Simulation summary

Within DFT-r2SCAN, VSeBr (I$\bar{4}$m2, no. 119) is found to have a shear modulus of 22 GPa and a Young's modulus E of 55 GPa. Within r²SCAN, at 300 K with vibrations, ordered Mg$_{0.8}$Zn$_{0.2}$Se (Cmc2$_{1}$, no. 36) is found to have an equilibrium volume at room temperature (r2SCAN + phonons) of 25.77 Å^3/atom. ordered Mg$_{0.8}$Hg$_{0.2}$S (Cmc2$_{1}$, no. 36) was studied in r²SCANh, where its high-frequency dielectric constant ε$_{∞}$ equals 4.24, its frequency of the lowest-lying optic mode at the zone centre equals 39 cm^-1 and its highest zone-centre vibrational frequency including the LO shift equals 421 cm^-1. V$_{4}$Ni$_{2}$O$_{9}$ (Cc, no. 9) was studied in HSE06, of the electrons alone, at long wavelengths, where its index of refraction equals 2.468 and its optical anisotropy Δn equals 0.096. Within DFT-r2SCAN, Cs6BaCl8 (Fm-3m) is found to have a shear modulus of 6 GPa and a Young's modulus E of 15 GPa. The (13$\bar{3}$) facet of Cd$_{3}$Se$_{2}$S (Cc, no. 9) was studied in r²SCAN+rVV10, where its specific surface energy equals 0.51 J/m2. Within DFT-r2SCAN, the (001) surface of Ti2V2Ni (I4/mmm) (no spin) is found to have a specific surface energy of 2.20 J/m2. Within DFT-r2SCAN, Ca$_{2}$PF (R$\bar{3}$m, no. 166) is found to have a ρ of 2.59 g cm⁻³, a ΔE vs. competing phases of 214 meV/atom and an atomization energy per atom of 4.32 eV atom⁻¹.